DFT results

When substitutional Rh on the Al site at the 52.2° Σ75 (3 $\bar{4}$ 0)/(2 $\bar{1}$1 10) asymmetric grain boundary in CsCl-type RhAl (antisites at 1.5 at./nm² in the lowest-energy distribution found) is calculated with r²SCAN (remark: not checked against measurements), the segregation energy from a substitutional site in bulk RhAl (negative if bound) (mean per antisite atom) is -1.76 eV.